VCoAs (space group No. 62) | r2SCAN (remark: doubtful) | mean density of states in a window of roughly ±0.4 eV centred on EF 0.587 states/eV per atom | spin polarization near the Fermi level 32.46 % | largest single-site spin moment (m_max) 1.426 μ_B
Sr2PdNiAs4 (space group No. 6) | HSE03 | mean density of states in a window of roughly ±0.4 eV centred on EF 0.322 states/eV per atom
Sr2Au3Ga6 (space group No. 157), neutral Sr monovacancy, 33-atom supercell | r2SCAN | mean density of states in a window of roughly ±0.4 eV centred on EF 0.393 states/eV per atom
La2Ni2Sn (space group No. 127) | optB86b-vdW | mean density of states in a window of roughly ±0.2 eV centred on EF 0.744 states/eV per atom
Li2CaHfF8 (space group I-4), O substituting for F (next to 1 Hf and 1 Li), 1 in 32 | HSE06 | substitutional energy 3.91 eV
AgZn2MnS4 (space group No. 121), Se on the S site, 1 out of 16 | PBEsol | a 5.350 Å | cell length c 11.15 Å | average of the 4 shortest interatomic distances from the doping site 2.466 Å | volumetric strain based on volume per atom 0.905 %
NbWMn4 (space group No. 216), Zr on the W site, 1 out of 4 | PBEsol | substitutional energy -0.12 eV
FePt2 (101) (space group No. 141), film thickness 7.6 Å | PBEsol | surface energy γ 2.58 J/m^2
RhIn2 (111) (space group No. 225), film thickness 10.9 Å | r²SCAN+SOC | WF 4.14 eV
V11Ru (001) (space group No. 71), film thickness 18.7 Å | HSE06 | mean density of states in a window of roughly ±0.2 eV centred on EF 0.893 states/eV per atom
Sc2CoSnO6 (space group No. 146) | HISS | theoretical maximum gap around the Fermi energy 5.216 eV | theoretical occupied-unoccupied gap 5.216 eV | largest single-site spin moment (m_max) 2.710 μ_B
BaPdGa, film with its surfaces parallel to the (110) planes, slab thickness of about 10 Å, indexed in the ordered cell, Ba atoms nearest the surface replaced with Sr | WC | mean density of states in a window of roughly ±0.2 eV centred on EF 0.605 states/eV per atom
RhZn15 (space group No. 149), neutral H interstitial defect, 48-atom host supercell, Rh-rich regime | r²SCAN+SOC (remark: doubtful: it includes the strain energy of another functional's geometry) | energy of formation 0.78 eV
Ti2TaMn3 (110) (space group No. 123), film thickness 8.4 Å | N12 | total magnetic moment per atom 0.42 μB/atom
FePt3 (space group No. 123), Ag on the Pt site (site 1 of 2), 1 out of 24 | PBEsol+DMFT | largest screened d-shell local moment in the paramagnetic phase 2.908 μ_B | instantaneous d-shell moment (maximum over sites) 3.047 μ_B
Au2ZnAl2 (010) (space group No. 59), film thickness 10.8 Å | HSE06 | WF 4.61 eV
ThTl2F6 (space group No. 189), neutral Tl monovacancy, supercell size: 27 atoms, reference: pure elements | SevenNet-0 (machine-learned potential) | energy of formation 1.85 eV
Ir2CoZn, film with its surfaces parallel to the (100) planes, roughly 9 Å in thickness, outermost Co sites occupied by Mn | r2SCAN | total magnetic moment per atom 0.63 μB/atom
Sr5Mg (space group P-62m) | PBEsol | formation enthalpy 0.04 eV atom⁻¹
Sc2RuBi (110) (space group No. 123), film thickness 4.6 Å | PBEsol | WF 4.06 eV
Y2IrRh3Ge4 (space group No. 115), neutral Y monovacancy, 30-atom supercell | PBEsol | mean density of states in a window of roughly ±0.4 eV centred on EF 0.438 states/eV per atom
HfFe5B2 (space group No. 71) | LDA | mean density of states in a window of roughly ±0.4 eV centred on EF 0.808 states/eV per atom | spin polarization near the Fermi level -22.72 % | largest single-site spin moment (m_max) 1.885 μ_B
CoPtIr2Ge2Si6 (space group Pm) | HSE06 | theoretical band-gap energy 0.00 eV
Au3Sn2Bi (010) (space group No. 11), film thickness 8.4 Å | PBEsol | theoretical band-gap energy 0.00 eV